| crystal | symmetry | case | functional | remark | mean electron effective mass [electron masses] | experiment |
|---|---|---|---|---|---|---|
| PbCdF4 | P4/mmm | at 20 GPa | mBEEF | - | 0.46 | - |
| 3C-carborundum | - | +1% biaxial strain parallel to (111) | GLLB-SC | - | 0.30 | unstrained SiC (zincblende, F-43m): electron mass 0.31 m_e |
| ordered Sc2Se0.5S0.5Te2 | Pm | - | HSE06+D3 | - | 0.48 | - |
| N-diniobium pentoxide | C2/m | -2.4% biaxial strain parallel to (001) | r²SCAN+rVV10 | doubtful: the cell isn't fully relaxed | 0.77 | unstrained Nb2O5 (phase not stated): electron mass 3 m_e (density-of-states) |